Computed values

When BiMg9In15Sn7N32 in Cm is calculated with an estimate of the branch point (r2SCAN), the EBP − E_VBM is 1.59 eV.
We ran an estimate of the branch point (r2SCAN) on monoclinic Cd3GeO5 in P2_1, No. 4 and found that its EBP − E_VBM is 2.27 eV.